We ran HSE06//r2SCAN+rVV10 on the removal of one surface atom as TiF4(g) on initially bare tetragonal SrTiO3(001), TiO2-ended, after adsorbing 14.9 HF per nm² (1.21 nm² cell) (remark: not checked against measurements; a rebuilt layer, which a real surface needn't reach; an upper bound) and found that its removal energy at the easiest site found, with any ligands taken from the surface is 2.90 eV.
When an O atom (bonded to 1 In and 2 Ga; to 2 In and 2 Ga without the defect; 3.38 Å from the defect) at an O vacancy holding one H (charge +1; as H on metal; the missing O was bonded to 1 In and 2 Ga; nearest metals Ga at 1.8 Å, Ga at 2.2 Å, In at 3.3 Å, In at 3.4 Å and Ga at 3.5 Å) in amorphous indium gallium zinc oxide with an atomic ratio of In:Ga:Zn = 1:2:1 is calculated with HSE06 on r2SCAN geometries (remark: such values missed their lab check; a learned potential made the glass), the C_Q (e²qQ/h) of ¹⁷O is 4.98 MHz.
When the etch step (*GeH)(*Si)2SiH + Cl2(g) → (*Si)2SiHCl + *GeHCl (Cl2 breaking the Si-Ge dimer bond) on (100) surface of Si0.5Ge0.5 in the 2×1 reconstruction with one H at each end of every dimer (at the Si that starts bonded to H at 1.49, Si at 2.35, Si at 2.36 and Ge at 2.46 Å, whose 2.46 Å bond breaks, 1.22 nm² cell) is calculated with HSE06-D3(BJ)//r2SCAN+rVV10 (remark: not checked against measurements; one random arrangement of the alloy), the adsorption energy of the pre-reaction complex (negative if exothermic) is -0.25 eV and the reaction energy at the most favourable site found (product relative to separated reactants) is -3.43 eV.
We ran r2SCAN+rVV10//rev-vdW-DF2 on CH4 adsorbed on the Al-terminated Ni2Al3(10-11) surface (remark: the same calculation in rev-vdW-DF2 missed its lab check) and found that its binding energy to the surface (negative if bound) is -0.14 eV.
When diffusion of the pair of substitutional Cl and a vacancy on Ru sites in bulk RuAl is calculated with RPBE (remark: the same calculation in r2SCAN missed its lab check), the Em is 2.15 eV.
When La on Hf's site next to Ta on Hf's site in HfZrO4 (space group Pc) (polar orthorhombic phase, Hf and Zr in alternate (001) planes, charge +1, spin 1/2, about C1 symmetry, nucleus: Ta with 7 O at 1.87 to 2.27 Å, part of the defect, 3.75 Å from the atom with the most spin) is calculated with PBEsol on HSE06 geometries (remark: transition-metal guests' couplings missed their lab check; a lower, rearranged state exists; the isotropic part lacks core polarization), the dipolar hyperfine coupling constant of ¹⁸¹Ta (T in A∥ = a_iso + 2T) is -0.16 MHz.
When one CO2 molecule in TiSi2O6 glass (at one cell's bottleneck, in a ring of 1 Ti, 7 Si and 8 O atoms, centred 1.98 Å from the nearest atom of the undisturbed glass, closest contact C to O 2.42 Å, at the transition state) is calculated with r2SCAN+rVV10 (remark: a learned potential made the glass; for the intact gas, which may also react with the glass), the net molecular charge (Bader) is -0.06 e, the greatest distance between bonded atoms of the molecule is 1.169 angstrom, the maximum displacement d_max of any glass atom is 0.78 angstrom and the E_strain (glass) is 0.51 eV.
When Cu on Ga's site at the perfect basal screw dislocation in GaN (gallium nitride) (space group P63mc, hexagonal) (Burgers vector 1/3⟨11-20⟩, line along ⟨11-20⟩, core structure: shuffle set, in the middle of a six-membered ring, one defect per 12.7 Å of line) is calculated with r2SCAN, the distance between Cu and its closest neighboring atom at the core, charge -1 is 2.01 angstrom, the Löwdin Q(Cu), core site, charge state -1 is 1.16 e, the m_Hirshfeld(Cu) at the dislocation core, q = -1 is 0.52 Bohr magnetons, the distance of the lowest-energy site from the dislocation core centre, charge state -1 is 1.3 angstrom and the excess Voronoi volume, in the undecorated dislocation core, of the lowest-energy site for defect charge -1 is 2.1 %.